First-principles data

We ran WC on Ca2RuSi2 (C2/m) and found that its electronic density of states near the Fermi level (within about 0.4 eV) is 0.525 states/eV per atom.

When N replacing C (next to 6 Ti) in C3Mo2Ti2 (R-3m) (1 out of 12) is calculated with PET-OMat-S (machine-learned potential), the substitution energy E_sub is -2.1 eV.